Calculated properties

Within r²SCAN+rVV10, orthorhombic NaCrI3 (Pnma, orthorhombic) is found to have a mass density of 4.82 g cm⁻³, a decomposition energy ΔEd (compound minus competing phases) of 53 meV per atom, a cohesive energy (E_coh) of 2.74 eV per atom and a DOS at EF of 0.20 per eV per atom.